Simulation summary

Task: estimate the r2SCAN result for ordered RbAl0.25Ga0.75Si0.5Ge0.5 (No. 44) (+0.8% axial strain in the [001] direction).
Answer: volume 30.0 Å^3/atom

Task: estimate the AM05 result for C5Sn3 (No. 160).
Answer: volume 14.0 Å^3/atom

Q: What does PBEsol give for IrPt2 (No. 71)?
A: The volume is 14.7 Å^3/atom.

Q: What does PBEsol give for TiAsH (No. 216)?
A: The volume is 15.2 Å^3/atom.

Q: What does SCAN+rVV10 give for Li3PS4 (No. 215)?
A: The volume is 25.9 Å^3/atom.

Task: estimate the HSE06 result for RuAl2 (No. 70) (-1.5% axial strain in the [010] direction).
Answer: volume 13.5 Å^3/atom

Q: What does MACE-MPA-0 (machine-learned potential) give for Be2Zn3Se5 (R3m)?
A: The volume is 21.3 Å^3/atom.

Q: What does PET-OMAD-S (machine-learned potential) give for Ga2NSb (Cm)?
A: The volume is 19.1 Å^3/atom.